DFT results

TM run on Al4NiGe (P4/mmm) finished: mean atomic volume = 16.4 Å³ per atom
HSE06 run on ZnAuCsTe2 (Cmme) (remark: without LO-TO splitting) finished: maximum zone-center phonon frequency (no LO-TO splitting) = 191 1/cm